Computed values

[r²SCAN+rVV10] clean GaP(110), etch step *GaF2 + F2(g) → *GaF2-F + F (on 1 P), where F is shared with Ga (F2 splitting its F-F bond; once the site has reacted with 2 F2), computational cell spanning 1.25 nm² in the surface plane (remark: a surface atom is also pulled from its site): newly formed Ga–F bond distance in the product state = 1.96 Å
[r²SCAN+rVV10] GaN(10-10), with one OH on each top Ga and one H on each top N, etch step *Ga + *NH + HF(g) + HF(g) → *Ga-F + *NH-H + HF(g) (HF splitting its H-F bond over Ga and NH, with a second HF as the proton's relay), 0.99 nm² cell: newly formed Ga–F bond distance in the product state = 1.87 Å, newly formed N–H bond distance in the product state = 1.03 Å